[WC] Cd4Zn2S3Se3 (space group P3m1), neutral Se interstitial, 36-atom cell, from the pure elements (remark: doubtful: it includes the strain energy of another functional's geometry): formation energy = 1.01 eV
[DFT (PBE)] tetragonal perovskite CsAgF3, Cl_{F} defect (6-fold site), 4.17% Cl doping: lattice constant a = 6.621 Å, lattice constant c = 8.870 Å, mean distance from the doped site to its 2 nearest neighbours = 2.382 Å, change in volume per atom = 3.513 %
[DFT (PBEsol)] monoclinic Zn4SSeTe2 (space group Pm): formation energy = -0.53 eV/atom
[BLYP] Si4GeC3 (space group P-43m): density of states within about 0.4 eV of the Fermi level = 0.101 states/eV per atom
[r2SCAN meta-GGA] Zn2SSe (space group R3m): lattice constant a = 3.907 Å, lattice constant c = 38.32 Å
[PBE0@PBE] orthorhombic K3Cl2Br(001) (space group Immm), 13.8 Å thick film: calculated band gap = 6.18 eV
[DFT (PBE)] AgIn (space group P3m1): formation energy = 0.05 eV/atom
[optB86b-vdW] Sc2Ga2SiO8 (space group C2/m), neutral Li interstitial, 39-atom cell (remark: doubtful): net spin moment of the cell = 0.165 μB, largest spin moment on one atom = 0.031 μB
[revTPSS] monoclinic Pd3Pt2NiSi3 (space group Pm): density of states within about 0.4 eV of the Fermi level = 0.239 states/eV per atom
[DFT (PBEsol)] B1 indium mononitride(001), 7.0 Å thick film (remark: doubtful): density of states within about 0.2 eV of the Fermi level = 0.131 states/eV per atom
[DFT (PBE)] monoclinic Fe4Ni (space group C2/m): magnetic moment = 2.17 μB/atom [measured: Fe0.8Ni0.2 (alloy): saturation moment per atom = 2.22 μB]
[PET-OMat-S (machine-learned potential)] cubic ScTi3N4 (space group Pm-3m): volume = 10.0 Å³/atom